Calculated properties

r2SCAN predicts that an In atom (neighbours O at 2.04, 2.04, 2.05 and 2.10 Å; nearest metal Ga at 3.04 Å) in low-density a-InGaZnO4 (ρ = 5.24 g/cm³) (melt-quench model no. 8, without defects) (remark: not checked against measurements; a learned potential made the glass) has an initial-state ΔBE(In 1s) vs. the In mean in the defect-free film of 0.00 eV.